DFT results

Within DFT (PBEsol), Rb2CdI3Cl [Immm, orthorhombic] (remark: doubtful: the cell and its end members may not have kept one structure) is found to have a ΔE_mix vs. I4/mmm Rb2CdCl4 and I4/mmm Rb2CdI4 of -1.702 meV/atom.